Computed values

1. InGaZnO<sub>4</sub> (amorphous), O atom (bonded to 2 In and 1 Ga; 3.48 Å from the defect) at interstitial H (charge +1; as a hydroxyl; nearest metals Ga at 2.4 Å, Ga at 2.5 Å, In at 2.5 Å, In at 2.6 Å and Zn at 3.3 Å): r2SCAN (remark: such values missed their lab check; a learned potential made the glass) ¹⁷O quadrupolar coupling constant C_Q 5.24 MHz, quadrupole asymmetry parameter η 0.43